DFT results

r2SCAN meta-GGA run on Y₆MoO₁₂ (R3̄) finished: rms displacement of Y along c at 298 K = 0.066 Å, root-mean-square displacement of yttrium perpendicular to the c axis at 298 K = 0.069 Å, rms displacement of Mo along c at 298 K = 0.060 Å, root-mean-square displacement of molybdenum perpendicular to the c axis at 298 K = 0.058 Å, rms displacement of O along c at 298 K = 0.078 Å, root-mean-square displacement of oxygen perpendicular to the c axis at 298 K = 0.082 Å
HSE06 + spin-orbit coupling run on SrGeO3 (C2/c), holes finished: maximum power factor per unit relaxation time (PF/τ) at 300 K = 11 ×10¹⁰ W/(m K² s), maximum power factor per unit relaxation time (PF/τ) at 600 K = 14 ×10¹⁰ W/(m K² s), maximum power factor per unit relaxation time (PF/τ) at 900 K = 15 ×10¹⁰ W/(m K² s)
r2SCAN + spin-orbit coupling run on jadeite (NaAlSi₂O₆) (C2/c), mobile electrons finished: S at carrier concentration 1e+18 cm⁻³ and T = 900 K = -531 μV/K, S at carrier concentration 1e+19 cm⁻³ and T = 900 K = -335 μV/K, S at carrier concentration 1e+20 cm⁻³ and T = 900 K = -153 μV/K
r2SCAN+rVV10 run on Ba4As2S (I-42d), at 300 K finished: lattice heat conductivity = 1.1 W m-1 K-1, isotopically pure lattice thermal conductivity = 1.1 W m-1 K-1, κL at 100 nm grain size = 0.84 W m-1 K-1, phonon thermal diffusivity Dph = 0.88 mm²/s, CV per unit volume = 1.20 MJ/(m³ K), anharmonic linewidth/frequency (heat-capacity-weighted, %) = 2.7